Q: What does r2SCAN+rVV10 give for R-3m CdCN2(01-12) on I-42m Zr3GeO8(001)?
A: The interface separation energy is 0.94 J/m2, the shortest nearest-neighbour distance across the interface is 2.17 Å and the interface dipole is -0.99 eV.

Task: estimate the r2SCAN+rVV10 result for Pbcn CaNb2O6(010) on R-3 ZnPtF6(01-12).
Answer: interface separation energy 0.94 J/m2, shortest nearest-neighbour distance across the interface 1.95 Å and interface dipole -1.33 eV

Task: estimate the r2SCAN+rVV10 result for Fm3̄m Pt (100)/P2₁2₁2₁ BaSiO₃ (001) (remark: this method failed a lab check: work of separation).
Answer: interface separation energy 1.08 J/m2

Task: estimate the r2SCAN+rVV10 result for F4̄3m BN (110)/P3̄m1 AgScSe₂ (101̄2).
Answer: interface separation energy 0.48 J/m2, shortest nearest-neighbour distance across the interface 2.22 Å and interface dipole -0.16 eV

Task: estimate the r2SCAN+rVV10 result for P6/mmm YGa₂ (101̄1)/P3̄m1 Sc₂C (011̄1).
Answer: interface separation energy 1.98 J/m2, shortest nearest-neighbour distance across the interface 2.06 Å and ΔΦ (YGa₂ relative to Sc₂C) 1.00 eV

Task: estimate the r2SCAN+rVV10 result for P4̄m2 InGaAs₂ (001) [zincblende (100)]/P4/nmm SnO (001).
Answer: interface separation energy 0.23 J/m2, shortest nearest-neighbour distance across the interface 2.95 Å and interface dipole 0.66 eV

Q: What does r2SCAN+rVV10 give for Fd-3m TiW(111) [bcc (111)] on P-3m1 ZrSe2(0001) (remark: this method failed a lab check: work of separation)?
A: The interface separation energy is 2.33 J/m2.

Q: What does r2SCAN+rVV10 give for Fm3̄m K₂Pt (110)/F4̄3m ScNiBi (110)?
A: The interface separation energy is 1.26 J/m2, the shortest nearest-neighbour distance across the interface is 2.48 Å and the interface dipole is -1.99 eV.

Task: estimate the r2SCAN+rVV10 result for F4̄3m TiNiSn (110)/Pnma GeS (001).
Answer: interface separation energy 1.71 J/m2, shortest nearest-neighbour distance across the interface 2.22 Å and interface dipole -0.19 eV

Task: estimate the r2SCAN+rVV10 result for I4/mmm ZrAl₃ (001)/R3̄m MgAl₂Se₄ (0001) (remark: this method failed a lab check: work of separation).
Answer: interface separation energy 0.35 J/m2

Q: What does r2SCAN+rVV10 give for CoAl (110) bonded to C (111) (diamond structure) (remark: this method failed its lab check)?
A: The work of interfacial separation per unit area is 1.79 J/m2, the work of adhesion Wad (at most 2γ_metal) is 1.79 J/m2 and the equilibrium contact angle is 109 °.

Task: estimate the r2SCAN+rVV10 result for Pt (001) bonded to WO₃ (001) (monoclinic tungsten trioxide structure) (remark: this method failed a lab check: a work of adhesion's change between two substrates).
Answer: work of interfacial separation per unit area 0.73 J/m2, work of adhesion Wad (at most 2γ_metal) 0.73 J/m2 and equilibrium contact angle 135 °